First-principles data

Compound	System	Functional	Remark	Reaction energy without zero-point or thermal corrections [eV]	Gibbs free energy of reaction at 200 °C and 1 bar partial pressure of each gas [eV]	Gibbs free energy of reaction at 300 °C and 1 bar partial pressure of each gas [eV]	Gibbs free energy of reaction at 400 °C and 1 bar partial pressure of each gas [eV]
the reaction Ru(CH3)Cp(CO)2(g) + 14 N2O(g) → Ru(s) + 8 CO2(g) + 4 H2(g) + 14 N2(g)	-	rev-vdW-DF2	this method missed its lab check, putting depositions too far uphill	-32.50	-40.91	-42.40	-43.92
reaction Ir(EtCp)(cod)(g) + 9/2 CH3CH2OH(g) → Ir(s) + 9/2 CH3CHO(g) + 15/2 C2H4(g)	cod: 1,5-cyclooctadiene	r2SCAN+rVV10//rev-vdW-DF2	this method missed its lab check, putting depositions too far uphill	6.97	0.53	-0.63	-1.78
the reaction Co(acac)2(g) + 2 SiH3N(CH3)2(g) → CoSi2(s) + 2 CH3NCH2(g) + 3 C2H2(g) + 4 CO(g) + 8 H2(g)	acac: acetylacetonate	rev-vdW-DF2	this method missed its lab check, putting depositions too far uphill	14.31	3.14	1.20	-0.75
reaction Rh(C2H4)2Cp(g) + 5/4 (CH3)3CNH2(g) → Rh(s) + 51/8 C2H4(g) + 5/4 HCN(g)	-	r2SCAN+rVV10//rev-vdW-DF2	this method missed its lab check, putting depositions too far uphill	5.98	1.30	0.43	-0.43